Calculated properties

Crystal & System & Theory & Remark & Quadrupole coupling C_Q of ⁷¹Ga [MHz] & Field-gradient asymmetry η \\
\hline
amorphous form of InGaZnO4 & Ga atom (bonded to 4 O; 3.33 Å from the defect) at interstitial H (charge -1; as H on metal; nearest metals Zn at 1.6 Å, Ga at 1.8 Å, Ga at 2.7 Å, In at 3.1 Å and Ga at 3.3 Å) & DFT-r2SCAN & such values missed their lab check; a learned potential made the glass; usually not the lowest form at this charge & 6.9 & 0.65 \\